First-principles data

r²SCAN predicts that Yb<sub>3</sub>Ga<sub>4</sub>Al<sub>5</sub> (No. 123) has a calculated density of 7.01 g/cm3, an E<sub>compound</sub> − E<sub>competing</sub> phases of 47 meV per atom and a density of states at the Fermi energy of 0.40 per eV per atom. r²SCAN gives CsPb<sub>2</sub> (No. 194) a calculated density of 6.69 g/cm3, a cohesive energy per atom of 2.34 eV atom⁻¹ and a density of states at the Fermi energy of 0.49 per eV per atom. r²SCAN predicts that RuP (P213) (no spin) has a calculated density of 8.43 g/cm3, a cohesive energy per atom of 5.23 eV atom⁻¹ and a density of states at the Fermi energy of 0.039 per eV per atom. As measured, RuP (Pnma) has a density of 8.194 g/cm³ (x-ray). r²SCAN+U predicts that BeCrO<sub>4</sub> (No. 216) has a calculated density of 1.98 g/cm3 and an E<sub>compound</sub> − E<sub>competing</sub> phases of 28 meV per atom. PBE predicts that SrTl<sub>2</sub> (No. 194) has a calculated density of 8.32 g/cm3, an E<sub>compound</sub> − E<sub>competing</sub> phases of -15 meV per atom, a cohesive energy per atom of 2.22 eV atom⁻¹ and a density of states at the Fermi energy of 0.30 per eV per atom. r²SCAN gives Li<sub>7</sub>BaCa (No. 166) a calculated density of 1.43 g/cm3, an E<sub>compound</sub> − E<sub>competing</sub> phases of 7 meV per atom, a cohesive energy per atom of 1.69 eV atom⁻¹ and a density of states at the Fermi energy of 0.74 per eV per atom. r²SCAN predicts that YFeGa<sub>4</sub> (No. 51) has a calculated density of 6.90 g/cm3, an E<sub>compound</sub> − E<sub>competing</sub> phases of 68 meV per atom, a cohesive energy per atom of 3.73 eV atom⁻¹ and a density of states at the Fermi energy of 0.33 per eV per atom. r²SCAN+rVV10 gives BiCdS<sub>2</sub>Cl (No. 62) a calculated density of 5.92 g/cm3, an E<sub>compound</sub> − E<sub>competing</sub> phases of -31 meV per atom and a cohesive energy per atom of 3.11 eV atom⁻¹. r²SCAN predicts that EuTiO<sub>3</sub> (No. 140) has a calculated density of 6.98 g/cm3, an E<sub>compound</sub> − E<sub>competing</sub> phases of -55 meV per atom, a cohesive energy per atom of 6.54 eV atom⁻¹ and a density of states at the Fermi energy of 0.26 per eV per atom. Experimentally, EuTiO3 (perovskite type, Pm-3m) has a density of 6.952 g/cm³ (X-ray cell volume). r²SCAN+U predicts that Ba<sub>2</sub>Fe<sub>2</sub>O<sub>5</sub> (No. 12) has a calculated density of 5.62 g/cm3. r²SCAN predicts that Ag<sub>5</sub>Pb<sub>2</sub>O<sub>6</sub> (No. 12) has a calculated density of 8.53 g/cm3, an E<sub>compound</sub> − E<sub>competing</sub> phases of 98 meV per atom, a cohesive energy per atom of 3.32 eV atom⁻¹ and a density of states at the Fermi energy of 0.22 per eV per atom. r²SCAN predicts that CsBrO<sub>3</sub> (No. 160) has a calculated density of 4.30 g/cm3, an E<sub>compound</sub> − E<sub>competing</sub> phases of 135 meV per atom and a cohesive energy per atom of 2.80 eV atom⁻¹. r²SCAN+U gives spinel Co<sub>2</sub>TiO<sub>4</sub> (No. 227) a calculated density of 5.06 g/cm3 and an E<sub>compound</sub> − E<sub>competing</sub> phases of 33 meV per atom. Experimentally, it has a density of 5.1 g/cm³. r²SCAN predicts that GdNiSb (No. 216) has a calculated density of 8.66 g/cm3 and a cohesive energy per atom of 4.69 eV atom⁻¹. r²SCAN predicts that YNi<sub>2</sub>Ga<sub>2</sub> (No. 139) has a calculated density of 7.12 g/cm3, an E<sub>compound</sub> − E<sub>competing</sub> phases of 39 meV per atom, a cohesive energy per atom of 4.41 eV atom⁻¹ and a density of states at the Fermi energy of 0.55 per eV per atom. r²SCAN predicts that LiMnCrO4 (Imma) has a calculated density of 4.34 g/cm3, an E<sub>compound</sub> − E<sub>competing</sub> phases of -32 meV per atom and a cohesive energy per atom of 5.12 eV atom⁻¹.